At the r2SCAN level, Mg₃Cu₄Ga₄ [Immm, #71] shows a 3d-projected electron count per Cu site in the occupied bands of 9.8, a centroid of the occupied Cu 3d PDOS (EF = 0) of -3.56 eV, a 4s-projected electron count per Ga site in the occupied bands of 1.3, a centroid of the occupied Ga 4s PDOS (EF = 0) of -6.54 eV, a 4p-projected electron count per Ga site in the occupied bands of 2.8 and a centroid of the occupied Ga 4p PDOS (EF = 0) of -3.50 eV.